| compound | space group | system | functional | remark | result |
|---|---|---|---|---|---|
| SnSi₂Ge₃ | #156 | - | LDA (VWN) | - | electronic DOS in a window of about ±0.2 eV centered on the Fermi energy 0.058 states/eV per atom |
| GaTa | #123 | - | DFT (PBEsol) | without LO-TO splitting | highest-frequency Γ mode without LO–TO splitting 228 cm⁻¹ |
| calcium diiodide | #58 | +0.8% axial strain in the [010] direction | r2SCAN meta-GGA | - | static dielectric constant ε_0 7 |
| LiAlH4 | I41/a | +1% uniaxial strain along [001] | DFT (PBE) | - | effective mass of electrons 0.48 m₀ |